Within HSE06 hybrid DFT, MgBe<sub>2</sub>H<sub>6</sub> (space group Ibam) is found to have a computed bandgap energy of 6.28 eV.